Computed values

magnesia (MgO), Ag_Mg, charge 0, spin 1/2, about D4h symmetry, nucleus: Mg with 6 O at 2.08 to 2.10 Å, 4.22 Å from the atom with the most spin, mean of 2 alike by HSE06 hybrid DFT (remark: the isotropic part lacks core polarization) → principal ²⁵Mg hyperfine value (smallest in size) -1.96 MHz, principal ²⁵Mg hyperfine value (middle in size) -1.96 MHz, principal ²⁵Mg hyperfine value (largest in size) -3.39 MHz
α-quartz silicon dioxide, Mg_Si–Cu_i center, charge +2, spin 3/2, about C1 symmetry, nucleus: Mg with 4 O at 1.91 to 1.95 Å, part of the defect, 1.95 Å from the atom with the most spin by HSE06 hybrid DFT (remark: the isotropic part lacks core polarization) → principal ²⁵Mg hyperfine value (smallest in size) 2.63 MHz, principal ²⁵Mg hyperfine value (middle in size) 2.73 MHz, principal ²⁵Mg hyperfine value (largest in size) 2.87 MHz
hafnia (HfO2) [Pca21], Mg_Hf–v_O center, charge +1, spin 1/2, on the O site with 3 Hf at a mean 2.10 Å, about C1 symmetry, nucleus: Mg with 6 O at 2.05 to 2.27 Å, part of the defect, 2.24 Å from the atom with the most spin by HSE06 hybrid DFT (remark: this charge is never the stable one; the electron may be partly the host's own; the isotropic part lacks core polarization) → principal ²⁵Mg hyperfine value (smallest in size) 1.03 MHz, principal ²⁵Mg hyperfine value (middle in size) 1.82 MHz, principal ²⁵Mg hyperfine value (largest in size) 1.87 MHz